Calculated properties

| formula | space group | functional | result |
|---|---|---|---|
| PbOsCl6 | No. 15 | r2SCAN+rVV10 | energy offset ΔE to the next same-spin valence band 0.00 eV |
| RbFeZrSe3 | P21/m | r2SCAN+rVV10 | energy offset ΔE to the next same-spin valence band 0.00 eV |
| Ni2Co(PO4)2 | No. 4 | r2SCAN+U | energy offset ΔE to the next same-spin valence band 0.20 eV |
| Ti2I3Br3 | No. 189 | r2SCAN+U+rVV10 | energy offset ΔE to the next same-spin valence band 0.00 eV |
| RbNaFeBr4 | No. 4 | r2SCAN+U+rVV10 | energy offset ΔE to the next same-spin valence band 0.38 eV |
| PbPaCl6 | No. 163 | r2SCAN+rVV10 | energy offset ΔE to the next same-spin valence band 0.00 eV; energy spacing ΔE between the α- and β-spin valence-band tops 2.51 eV |
| Li5RuO5 | No. 12 | r²SCAN | energy offset ΔE to the next same-spin valence band 0.02 eV |
| K2PdPtO4 | No. 38 | r²SCAN | energy offset ΔE to the next same-spin valence band 0.06 eV |